Computed values

With r2SCANh, we obtain for GaAl3P4 [P6_3mc] a calculated direct gap Eg^dir of 2.29 eV, a crystal density of 2.79 g cm⁻³ and an energy above the convex hull of competing phases of 10 meV atom⁻¹.

Calculations on RbSrTiNbO6 [Pm] with HSE06 hybrid DFT yield a calculated direct gap Eg^dir of 3.47 eV and a crystal density of 5.32 g cm⁻³.

Calculations on Na3VSe4 [I-43m] with HSE06 hybrid DFT yield a calculated direct gap Eg^dir of 1.44 eV.

With HSE06+D3, we obtain for PdPtBr4 [R-3] a calculated direct gap Eg^dir of 2.13 eV, a calculated band gap in the presence of spin-orbit coupling of 1.80 eV, a crystal density of 6.57 g cm⁻³ and an energy above the convex hull of competing phases of 54 meV atom⁻¹.